CdGa7Al7PbAs16 (C2) was studied in HSE06, where its E_hull (compound itself excluded from the hull) equals 28 meV/atom. Within r2SCAN+rVV10, Rb2TlPt3Ir3B7N7Te12 (P3) is found to have an E_hull (compound itself excluded from the hull) of 86 meV/atom.